Computed values

## a-InGaZnO$_4$ (low density, 5.53 g/cc), O atom (bonded to 2 In and 1 Ga at 1.88 to 2.22 Å), defect-free quenched configuration #2
DFT (r2SCAN) results
remark: such values missed their lab check; a learned potential made the glass
quadrupole coupling C_Q of ¹⁷O: -3.71 MHz
field-gradient asymmetry η: 0.46